Calculated properties

HSE06 with spin–orbit coupling gives holes in In2TeSe2 (I41md) a thermoelectric power (TEP) at 900 K with doping of 1e+18 per cubic centimetre of 662 uV/K, a thermoelectric power (TEP) at 900 K with doping of 1e+19 per cubic centimetre of 464 uV/K, a thermoelectric power (TEP) at 900 K with doping of 1e+20 per cubic centimetre of 275 uV/K and a thermoelectric power (TEP) at 900 K with doping of 1e+21 per cubic centimetre of 119 uV/K.

r2SCAN gives SrLa3V4O16 (P-4m2) an average on-site force constant of Sr of 116 N/m, an average on-site force constant of La of 147 N/m, an average on-site force constant of V of 673 N/m and an average on-site force constant of O of 205 N/m.

r²SCAN+rVV10 predicts that CrPSeS3 (C2/m) (temperature: 300 K) has a third-order force as a percentage of the second-order force for classical thermal displacements of 16, a percentage of the inverse lifetime of heat-carrying phonons due to four-phonon collisions of 6 and a coherence contribution to lattice thermal conductivity in percent of 1.

r2SCAN predicts that Cu2FeSiSe4 (I-42m) (temperature: 300 K) has a 50% quantile of the κL-weighted phonon frequency distribution of 32 cm^-1 and a 90% quantile of the κL-weighted phonon frequency distribution of 80 cm^-1.